| Compound | Space group | Case | Functional | Remark | Surface energy [J/m²] | lab value |
|---|---|---|---|---|---|---|
| (110) MgHf<sub>2</sub>Zr surface | P4mm, No. 99 | thickness t = 8.8 Å | SCAN+rVV10 | doubtful: it includes the strain energy of another functional's geometry | 1.78 | - |
| (110) Pb<sub>2</sub>HgO<sub>2</sub>Cl<sub>2</sub> surface | C2/m, No. 12 | thickness t = 11.0 Å | DFT (PBEsol) | - | 0.35 | - |
| (110) Au surface | C2/m, No. 12 | thickness t = 9.9 Å | DFT (PBEsol) | - | 0.93 | Au (fcc, Fm-3m): mean surface energy = 1.4 J/m² (solid surface tension) |
| IrCoGa2 | P4/mmm | (110) surface, 8.3 Å film | HSE06 hybrid DFT | doubtful: it includes the strain energy of another functional's geometry | 1.22 | - |
| (010) MoSi<sub>3</sub>C<sub>4</sub> surface | Cm, No. 8 | thickness t = 7.7 Å | HISS | doubtful: it includes the strain energy of another functional's geometry | 2.36 | - |
| (110) Hf<sub>4</sub>IrAu surface | P4/mmm, No. 123 | thickness t = 4.6 Å | SevenNet-0 (machine-learned potential) | doubtful: this method may have relaxed the cell to another structure than the given one | 1.53 | - |
| YAuCuIn | F-43m | (110) surface, 4.8 Å film | DFT (PBEsol) | - | 1.20 | - |
| (10-11) V<sub>3</sub>Ru<sub>2</sub>Ga<sub>2</sub> surface | R-3m, No. 166 | thickness t = 7.2 Å | DFT (PBEsol) | - | 2.92 | - |
| La2CoAlO6 | R-3 | (11-20) surface, 8.0 Å film | MACE-MPA-0 (machine-learned potential) | - | 0.80 | - |
| TiNiZnIn | F-43m | (110) surface, 6.6 Å film | DFT (PBEsol) | - | 1.33 | - |
| (11-20) VZrCN surface | R-3m, No. 166 | thickness t = 6.2 Å | DFT (PBEsol) | - | 2.64 | - |
| (100) RbCuCl<sub>3</sub> surface | I4/mmm, No. 139 | thickness t = 13.6 Å | DFT (PBEsol) | - | 0.17 | - |